Computed values

PBEsol on HSE06 geometries run on wurtzite AlN, Sc_Al-V_Al pair, charge -1, spin 1, about Cs symmetry, nucleus: Sc with 5 N at 1.96 to 2.73 Å, part of the defect, 4.32 Å from the atom with the most spin (remark: transition-metal guests' couplings missed their lab check) finished: isotropic ⁴⁵Sc hyperfine coupling a = -2.98 MHz, axial ⁴⁵Sc hyperfine coupling b (A∥ = a + 2b) = 1.69 MHz
DD-RSH-CAM run on rhombohedral AlLaO3 (R-3c, rhombohedral), Be_La defect (remark: a charge may not be stable; this method missed its lab check on levels) finished: emission width at 300 K (electron capture at charge 0) = 0.76 eV
HSE06 ΔSCF run on all-amorphous Al2O3-on-InGaZn4O7 stack, O atom (bonded to 2 Al at 1.74 to 1.76 Å and 1 Zn at 1.93 Å; bonded to the added Zn; 3.1 Å into the amorphous Al2O3 from the interface) at Zn on Al's site (charge -1; 2.1 Å into the amorphous Al2O3 from the interface) in a stack (remark: atoms' shifts narrowly missed their lab check; one small model of the interface) finished: core-level O 1s binding-energy shift (relative to the same atom without the defect) = -1.16 eV
hybrid DFT (HSE06) run on 4H-SiC, N_C-N_C pair, lowest formation energy configuration for each q (remark: the pair may not be bound; not checked against measurements) finished: change in formation energy at a hydrostatic volume change of -1.5% (charge +2, Fermi level at the valence band top) = -115 meV, change in formation energy at a hydrostatic volume change of +1.5% (charge +2, Fermi level at the valence band top) = 112 meV, change in formation energy at -2% biaxial strain in the (001) plane (charge +2, Fermi level at the valence band top) = -103 meV, change in formation energy at +2% biaxial strain in the (001) plane (charge +2, Fermi level at the valence band top) = 416 meV, change in formation energy at -1% strain under uniaxial stress along [100] in the most favourable orientation (charge +2, Fermi level at the valence band top) = 82 meV, change in formation energy at +1% strain under uniaxial stress along [100] in the most favourable orientation (charge +2, Fermi level at the valence band top) = 116 meV
harmonic transition-state theory on optB88-vdW//rev-vdW-DF2 run on SiH2Cl2(ad) → SiH2Cl(ad) + Cl(ad) on Ni-terminated δ-Ni2Si(100) (axis lengths b < a < c) with Ni precoverage 22.9 nm⁻², surface cell area 1.05 nm² (remark: the same calculation in rev-vdW-DF2 missed its lab check on clean surfaces' barriers; the path may rise further; only an estimate, as no saddle converged; further bonds break past the saddle) finished: log10 of the backward rate constant in s⁻¹ (300 °C, per site at unit coverages) = -5.7, log10 of the reaction probability per collision from the gas (300 °C) = 0.0
DFT (r2SCAN) run on amorphous In-Ga-Zn oxide (In:Ga:Zn = 1:2:1), Ga atom (bonded to 4 O; 3.09 Å from the defect) at interstitial H (charge -1; as a hydroxyl; nearest metals Ga at 2.4 Å, Zn at 2.6 Å, In at 3.0 Å, Ga at 3.1 Å and Ga at 3.5 Å) (remark: such values missed their lab check; a learned potential made the glass; it may ionize in a larger cell; metals trap two of the electrons, and in HSE06 such forms are almost never as stable as charge +1; the sign means little, as η is near 1) finished: quadrupole coupling C_Q of ⁷¹Ga = 16.4 MHz, field-gradient asymmetry η = 0.94
rev-vdW-DF2 run on fluorine adatom layer on the RuAl(110) surface exposing both aluminum and ruthenium, surface cell area 1.01 nm² (remark: not checked against measurements; at best metastable in rev-vdW-DF2) finished: mean formation energy per adsorbate (11.8 per nm², against F2(g)) = -3.50 eV
ωB97M-V//r2SCAN+rVV10 run on hydroxylated anatase TiO2(001), with 4.7 terminal OH per nm², reaction O-Ti(OtBu)3* + H2O → O-Ti(OH)(OtBu)2* + tBuOH (co-reactant's ligand exchange; following O-H* + Ti(OtBu)4 → O-Ti(OtBu)3* + tBuOH; the grafted Ti is bonded to one O and one OH of the surface), 1.28 nm² cell (remark: r2SCAN+rVV10 missed its lab check on barriers) finished: activation barrier (from the adsorbed state) = 0.45 eV, transition-state energy (relative to the separated reactants) = -0.14 eV, reverse barrier (from the adsorbed products) = 0.07 eV